DFT results

| Compound | System | Method | Remark | Effective correlation energy U (negative for negative-U behavior), charge state +1 [eV] | Effective correlation energy U (negative for negative-U behavior), charge state 0 [eV] |
|---|---|---|---|---|---|
| vacant Si site near the interface of SiO₂ on 4H-SiC(11̄00) | d = 1.0 Å into 4H-SiC (interface 1), bonds to 3 C + 1 O | HSE06 | one site in one model; the defect moves or rebonds away from this site; includes a wider rearrangement of the stack; this method missed its lab check | 0.70 | 0.67 |